Compound; System; Theory; Remark; Result
H-terminated Si(001)-(2×1); "reaction Si(SiH3)4(g) + H* → Si(SiH3)3* + SiH4(g) (exchange with a surface group; the two bonds swap partners) at a surface Si atom, 2.36 nm² surface cell"; r2SCAN+rVV10; -; "zero-point correction to the activation barrier (from the adsorbed state) -0.03 eV; zero-point correction to the transition-state energy (relative to the separated reactants) -0.02 eV; zero-point correction to the adsorption energy before reaction 0.01 eV; zero-point correction to the reaction energy (from the separated reactants to the separated products) -0.03 eV"
non-crystalline SiO₂ bearing 4.1 surface OH groups per nm²; "reaction O-H* + O-Y(OH)2* → (O)2Y(OH)* + H2O (condensation; following O-H* + YCp3 → O-Y(C5H5)2* + CpH and then O-Y(C5H5)2* + H2O → O-Y(C5H5)(OH)* + CpH and then O-Y(C5H5)(OH)* + H2O → O-Y(OH)2* + CpH; the grafted Y is bonded to two O and one OH of the surface), 1.45 nm² surface cell"; r2SCAN+rVV10; "a surface group had already gained or lost an atom, unlike in the equation; one patch of a glass that a learned potential made; the starting fragment isn't quite the equation's"; zero-point correction to the activation barrier (from the start of the path) -0.05 eV
clean GaN(000-1)-2×2 with Ga adatoms; "reaction NH2N(CH3)2(g) → NH2* + N(CH3)2* (dissociative adsorption; NH2 goes to the N rest atom and N(CH3)2 to the Ga adatom) at an adatom and the nearest rest atom (bare Ga and bare N), 1.05 nm² cell"; r2SCAN+rVV10; -; "zero-point correction to the activation barrier (from the adsorbed state) -0.08 eV; zero-point correction to the transition-state energy (relative to the separated reactants) 0.02 eV; zero-point correction to the adsorption energy before reaction 0.10 eV; zero-point correction to the reaction energy (from the separated reactants to the product) 0.02 eV"